First-principles data

crystal	case	theory	remark	result
transition state of the gas-phase reaction Hf(CH3)2Cp2 + Si(OH)3(Si(OH)3) → Hf(Si(OH)3)(CH3)Cp2 + Si(OH)3(CH3)	singlet path, step 2 of 2; second reactant: a molecular model of an oxygen vacancy, which is an Si-Si bond; surface modeled: silica	ωB97X-D3(BJ)	another of the model's groups binds in the highest saddle, which may lie too low	Hf-C internuclear distance for the bond broken in going from reactants to products 4.73 Å; hafnium-carbon bond order from Mayer analysis for the bond that the reaction breaks 0.00; length of the Si-Si bond cleaved in the reaction 2.58 Å; Mayer bond index of the scissile Si–Si bond 0.65; Hf–Si distance (bond formed in the reaction) 3.46 Å; Mayer bond index of the Hf-Si bond that the reaction creates 0.31
the transition state of the gas-phase reaction HfCp2Cl2 + cyclo[OSiH2OSiH2] → Hf(OSiH2OSiH2(cyclo[CHCHCHCHCH]))CpCl2	singlet path; second reactant: a molecular model of a siloxane ring of two Si; surface modeled: silica	ωB97X-D3(BJ)	-	breaking Hf–C bond length 2.49 Å; MBO(Hf–C) for the breaking bond 0.78; breaking Si–O bond length 1.89 Å; MBO(Si–O) for the breaking bond 0.58; interatomic distance R(Hf-O) of the incipient bond 2.11 Å; Mayer bond order of the forming Hf-O bond 0.59
intermediate of the gas-phase reaction Hf(CH3)2Cp2 + HOSiH2OSiH2OH → Hf(OSiH2OSiH2OH)(CH3)2Cp + CpH	singlet, whose only reacting bonds are the old H-O and the new H-C; path: direct proton transfer from the second OH; second reactant: a molecular model of a pair of neighbouring silanols; surface modeled: silica	ωB97X-D3(BJ)	-	Hf-C internuclear distance for the bond broken in going from reactants to products 4.57 Å; hafnium-carbon bond order from Mayer analysis for the bond that the reaction breaks 0.00; H-O distance (shorter bond that the reaction breaks) 0.97 Å; H-O Mayer bond order (shorter bond that the reaction breaks) 0.86; H-O distance (longer bond that the reaction breaks) 2.54 Å; H-O Mayer bond order (longer bond that the reaction breaks) 0.00
exchange reaction HfCl<sub>4</sub>(g) + Ga(CH<sub>3</sub>)<sub>3</sub>(g) → Hf(CH<sub>3</sub>)Cl<sub>3</sub>(g) + Ga(CH<sub>3</sub>)<sub>2</sub>Cl(g)	-	ωB97X-D3(BJ)	-	Hf-C bond length in the first product (bond formed by the reaction) 2.17 Å; Hf–C Mayer bond order in the first product (new bond) 1.10; Hirshfeld partial charge on the Hf atom of the first product 0.68 e; Ga–Cl internuclear separation for the new bond in the second-listed product 2.17 Å; Mayer bond order (MBO) of the newly formed Ga–Cl bond in the second product 1.04; net charge on Ga in the second product from Hirshfeld population analysis 0.53 e